Simulation summary

URhPtGaSi [P4/nmm] by DFT-r2SCAN => largest atomic moment 2.35 μB, magnetisation 0.00 T, size of the spin polarisation at Fermi level 0.0 %, lead of parallel spins over the best other order -44 meV per magnetic atom
Cu3Cs2S4 [Fmmm] by DFT-r2SCAN => largest atomic moment 0.39 μB, magnetisation 0.00 T, size of the spin polarisation at Fermi level 0.0 %, lead of parallel spins over the best other order -1 meV per magnetic atom
TlMnIO6 [P312] by DFT-r2SCAN => largest atomic moment 2.48 μB, magnetisation 0.00 T, lead of parallel spins over the best other order -5 meV per magnetic atom
MnAg2F6 [P42/mnm] by DFT-PBE => largest atomic moment 2.44 μB, magnetisation 0.25 T, lead of parallel spins over the best other order 1 meV per magnetic atom
FeCsGeO4 [P63] by r2SCAN+U+rVV10 => largest atomic moment 3.79 μB, magnetisation 0.00 T, lead of parallel spins over the best other order -14 meV per magnetic atom
Np2AsTe [P4/mmm] by DFT-PBE => largest atomic moment 3.83 μB, magnetisation 0.90 T, size of the spin polarisation at Fermi level 91 %, lead of parallel spins over the best other order 37 meV per magnetic atom
CuCoTe2O6 [P21/c] by DFT-r2SCAN => largest atomic moment 2.56 μB, magnetisation 0.00 T, lead of parallel spins over the best other order -4 meV per magnetic atom
Mn4ZnS5 [R3m] by r2SCAN+rVV10 => largest atomic moment 4.10 μB, magnetisation 0.00 T, lead of parallel spins over the best other order -204 meV per magnetic atom
CrScS3 [Pnma] by DFT-r2SCAN => largest atomic moment 2.65 μB, magnetisation 0.00 T, lead of parallel spins over the best other order -3 meV per magnetic atom
OsFePb2O6 [R3] by r2SCAN+rVV10 => largest atomic moment 3.78 μB, magnetisation 0.19 T, lead of parallel spins over the best other order -137 meV per magnetic atom
WCrO4 [Cmmm] by r2SCAN+U => largest atomic moment 2.47 μB, magnetisation 0.73 T, lead of parallel spins over the best other order 3 meV per magnetic atom
Cs2FeBO4 [F-43m] by r2SCAN+U => largest atomic moment 3.77 μB, magnetisation 0.00 T, lead of parallel spins over the best other order -24 meV per magnetic atom